Calculated properties

tetragonal polymorph of ZrO$_{2}$ (P42/nmc) with titanium replacing 6.25% of the host cations, Zr$_{30}$Ti$_{2}$O$_{64}$ SQS supercell, one configuration, matched to the polar phase's (001) plane at +1% biaxial strain, own lowest-energy orientation
functional: r2SCAN+rVV10
remark: the tetragonal cell is distorted, and is tetragonal only on average
mean Bader charge of Ti: 2.34 e
mean Bader charge of Zr: 2.69 e
mean Bader charge of O: -1.34 e